{"compound": "HfSe2", "space_group": "Pa-3, no. 205", "system": "pressurized to 2 GPa", "method": "LDA", "relative enthalpy (1T phase taken as zero) [meV atom⁻¹]": 291.2}